Compound, Functional, Te-Br bond distance to the departing ligand in the reactant complex [Å], Total WMBO to the leaving ligand, k_rel (relaxed force constant) of the bond undergoing dissociation [N/m], Bader charge of the leaving ligand in the reactant [e], Electronic dissociation energy with fragments kept at their geometries in the reactant [kJ/mol]
gas-phase reaction TeClBr → TeCl + Br, PBE0-D3(BJ), 2.470, 0.96, 204, -0.34, 246